- F-43m AlAs containing 3.4×10²⁰ cm⁻³ of Mg_Al defects (1.56% of Al sites), neutral dopants on a regular lattice, r2SCAN cell of the dopant-free crystal, SOC off: LAK on r2SCAN geometries (remark: not checked against measurements) Fermi velocity relative to that of the undoped band, corrected for supercell zone folding 0.89, spectral weight of the unfolded band at the Fermi surface 82 %, contribution of magnesium orbitals to the band on the Fermi surface (FS) 1.0 %, percentage contribution of the replaced atom to the undoped band at the Fermi level 0.3 %
- F-43m GaAs containing 3.4×10²⁰ cm⁻³ of Sn_As defects (1.56% of As sites), neutral dopants on a regular lattice, r2SCAN cell of the dopant-free crystal, SOC off: TASK on r2SCAN geometries (remark: not checked against measurements; its carriers are neither clearly free nor bound) v_VB/v_VB,0 after unfolding, at the one-hole-per-dopant energy 0.85, Bloch character retained by the unfolded valence band at the energy to which one hole per dopant would empty it 59 %, Sn share of the valence band at the Fermi level for one hole per dopant 14 %, undoped-host share of the valence band on the replaced atom at the Fermi level for one hole per dopant 1.2 %
- Zn2SnO4 (P4122) with Ta on 6.25% of the Sn sites (7.7×10²⁰ cm⁻³), periodic array of neutral dopants, at the undoped r2SCAN lattice, no spin-orbit coupling: LAK on r2SCAN geometries (remark: not checked against measurements) Fermi velocity relative to that of the undoped band, corrected for supercell zone folding 0.98, spectral weight of the unfolded band at the Fermi surface 98 %, contribution of tantalum orbitals to the band on the Fermi surface (FS) 0.6 %, percentage contribution of the replaced atom to the undoped band at the Fermi level 1.4 %
- MgZnO2 (Pmc21) with Ge replacing 12.5% of the Mg atoms, i.e. 2.6×10²¹ Ge atoms per cm³, neutral dopants arranged periodically in an ordered alloy, fixed undoped r2SCAN cell, without spin-orbit interaction: r2SCAN (remark: not checked against measurements; the host is distorted throughout the cell) folding-corrected conduction band slope dE/dk relative to the undoped band's, at the energy one electron per dopant would fill up to 0.77, spectral weight of the unfolded conduction band at the level corresponding to one electron per dopant 77 %, Ge character of the CB (at E_F for 1 e⁻ per dopant) 7.7 %, contribution of the replaced host atom to the conduction band before doping, at the Fermi level for one electron per dopant 1.0 %
- cubic ZnS (F-43m) doped with Br on 3.12% of the S sites (8.0×10²⁰ cm⁻³), neutral dopants on a regular lattice, r2SCAN cell of the dopant-free crystal, SOC off: HSE06 on r2SCAN geometries (remark: not checked against measurements) Fermi velocity relative to that of the undoped band, corrected for supercell zone folding 1.01, spectral weight of the unfolded band at the Fermi surface 97 %, contribution of bromine orbitals to the band on the Fermi surface (FS) 1.7 %, percentage contribution of the replaced atom to the undoped band at the Fermi level 1.8 %
- MgZnO2 (Pmc21) with Nb replacing 6.25% of the Mg atoms, i.e. 1.3×10²¹ Nb atoms per cm³, neutral dopants arranged periodically in an ordered alloy, fixed undoped r2SCAN cell, without spin-orbit interaction: TASK on r2SCAN geometries (remark: not checked against measurements) Fermi velocity relative to that of the undoped band, corrected for supercell zone folding 0.98, spectral weight of the unfolded band at the Fermi surface 94 %, contribution of niobium orbitals to the band on the Fermi surface (FS) 3.8 %, percentage contribution of the replaced atom to the undoped band at the Fermi level 0.5 %
- Ti_Ga-doped α-Ga2O3 (R-3c) at 3.12% Ga-site occupancy (1.3×10^21 cm^-3), periodic neutral dopants, r2SCAN lattice of the undoped material, dopant site symmetry 1, SOC not included: HSE06 on r2SCAN geometries (remark: not checked against measurements; another form is close in energy, and other methods may prefer it) folding-corrected conduction band slope dE/dk relative to the undoped band's, at the energy one electron per dopant would fill up to 0.98, spectral weight of the unfolded conduction band at the level corresponding to one electron per dopant 96 %, Ti character of the CB (at E_F for 1 e⁻ per dopant) 1.3 %, contribution of the replaced host atom to the conduction band before doping, at the Fermi level for one electron per dopant 1.6 %
- As-doped InGaZnO4 (R3m, 11.1% of Ga sites substituted, 1.4×10²¹ cm⁻³), crystal with separate Ga and Zn layers, neutral dopants in a periodic supercell, undoped r2SCAN lattice parameters, C_s site symmetry, without SOC: r2SCAN (remark: not checked against measurements; another form is close in energy, and other methods may prefer it) folding-corrected conduction band slope dE/dk relative to the undoped band's, at the energy one electron per dopant would fill up to 0.91, spectral weight of the unfolded conduction band at the level corresponding to one electron per dopant 81 %, As character of the CB (at E_F for 1 e⁻ per dopant) 3.0 %, contribution of the replaced host atom to the conduction band before doping, at the Fermi level for one electron per dopant 1.8 %
- ZnO (hexagonal, P63mc) with 2.78% Mn occupancy on the Zn site (1.2×10²¹ cm⁻³), neutral dopants on a regular lattice, r2SCAN cell of the dopant-free crystal, SOC off: r2SCAN (remark: not checked against measurements) folding-corrected conduction band slope dE/dk relative to the undoped band's, at the energy one electron per dopant would fill up to 1, spectral weight of the unfolded conduction band at the level corresponding to one electron per dopant 99 %, Mn character of the CB (at E_F for 1 e⁻ per dopant) 1.1 %, contribution of the replaced host atom to the conduction band before doping, at the Fermi level for one electron per dopant 1.2 %
- β-Ga2O3 (C2/m) containing B_Ga defects at 6.3×10²⁰ cm⁻³ (1.67% of all Ga sites), neutral impurity under periodic boundary conditions, site surrounded by 4 O, site-symmetry group m (C_s), cell held at the undoped r2SCAN lattice, without spin-orbit coupling: LAK on r2SCAN geometries (remark: not checked against measurements; another form is close in energy, and other methods may prefer it) folding-corrected conduction band slope dE/dk relative to the undoped band's, at the energy one electron per dopant would fill up to 0.99, spectral weight of the unfolded conduction band at the level corresponding to one electron per dopant 98 %, B character of the CB (at E_F for 1 e⁻ per dopant) 0.2 %, contribution of the replaced host atom to the conduction band before doping, at the Fermi level for one electron per dopant 0.8 %
- CdTe (F-43m) with Na on 1.56% of the Cd sites (2.3×10²⁰ cm⁻³), periodic array of neutral dopants, at the undoped r2SCAN+rVV10 lattice, no spin-orbit coupling: TASK on r2SCAN geometries (remark: not checked against measurements) Fermi velocity relative to that of the undoped band, corrected for supercell zone folding 0.94, spectral weight of the unfolded band at the Fermi surface 93 %, contribution of sodium orbitals to the band on the Fermi surface (FS) 0.1 %, percentage contribution of the replaced atom to the undoped band at the Fermi level 0.3 %
- cubic ZnS (F-43m) with I on 1.56% of the S sites (4.0×10²⁰ cm⁻³), periodic array of neutral dopants, at the undoped r2SCAN lattice, no spin-orbit coupling: LAK on r2SCAN geometries (remark: not checked against measurements) Fermi velocity relative to that of the undoped band, corrected for supercell zone folding 0.99, spectral weight of the unfolded band at the Fermi surface 94 %, contribution of iodine orbitals to the band on the Fermi surface (FS) 0.4 %, percentage contribution of the replaced atom to the undoped band at the Fermi level 0.9 %
- 2H-WSe2 (P63/mmc) with O on 2.08% of the Se sites (6.7×10²⁰ cm⁻³), bulk layered crystal, periodic array of neutral dopants, at the undoped r2SCAN+rVV10 lattice, no spin-orbit coupling: TASK on r2SCAN+rVV10 geometries (remark: not checked against measurements) folding-corrected conduction band slope dE/dk relative to the undoped band's, at the energy one electron per dopant would fill up to 0.97, spectral weight of the unfolded conduction band at the level corresponding to one electron per dopant 89 %, O character of the CB (at E_F for 1 e⁻ per dopant) 0.2 %, contribution of the replaced host atom to the conduction band before doping, at the Fermi level for one electron per dopant 0.5 %
- hexagonal 2H-MoTe2 (P63/mmc) with Mo sites 4.17% occupied by Tc (5.4×10²⁰ dopants/cm³), bulk layered crystal, periodic neutral dopants, undoped r2SCAN+rVV10 lattice, site symmetry mm2, no SOC: r2SCAN on r2SCAN+rVV10 geometries (remark: not checked against measurements; another form is close in energy, and other methods may prefer it) folding-corrected conduction band slope dE/dk relative to the undoped band's, at the energy one electron per dopant would fill up to 0.91, spectral weight of the unfolded conduction band at the level corresponding to one electron per dopant 78 %, Tc character of the CB (at E_F for 1 e⁻ per dopant) 10 %, contribution of the replaced host atom to the conduction band before doping, at the Fermi level for one electron per dopant 3.1 %
- Zn2SnO4 (P4122) with Si replacing 6.25% of the Zn atoms, i.e. 1.5×10²¹ Si atoms per cm³, ordered neutral dopants, site CN = 4 (O neighbors), undoped-host lattice (r2SCAN), site sym. 2, w/o SOC: HSE06 on r2SCAN geometries (remark: not checked against measurements; another form is close in energy, and other methods may prefer it) Fermi velocity relative to that of the undoped band, corrected for supercell zone folding 1.01, spectral weight of the unfolded band at the Fermi surface 93 %, contribution of silicon orbitals to the band on the Fermi surface (FS) 1.1 %, percentage contribution of the replaced atom to the undoped band at the Fermi level 1.6 %